NbSe2IBr (P-1), sheet, 1 layer by HSE12s => ionisation energy 5.8 eV
Cs2OsO2F4 (C2/m), (010) surface, 9.5 Å film by r2SCAN meta-GGA => ionisation energy 5.1 eV